CuSnO2 (space group P4/nmm) by r2SCAN+D3(BJ) => average DOS within approximately ±0.2 eV of the Fermi level 0.363 states/eV per atom
GaS (gallium monosulfide), 2D sheet, strained +4.8% along both in-plane axes by DFT-r2SCAN => strain energy 41.70 meV/atom, average in-plane stress (tensile positive) 4.574 N/m
Pb₅Sn₃Si₄ (space group P3m1) by DFT-PBEsol => average DOS within approximately ±0.4 eV of the Fermi level 0.443 states/eV per atom
Al₂CuAg₂ (space group Immm), ε_biax = +0.5% in the (001) plane by EAM (force field) (remark: doubtful: it relaxed to a cell whose proportions differ from the given one's by over 8%) => strain energy 0.437 meV/atom, mean in-plane stress (negative in compression) 0.885 GPa